First-principles data

With HSE06, we obtain for the (11$\bar{2}$0) surface of cesium yttrium manganese bromide CsYMnBr$_{6}$ (P312, no. 149) (7.0 Å slab) an electron affinity of 2.83 eV.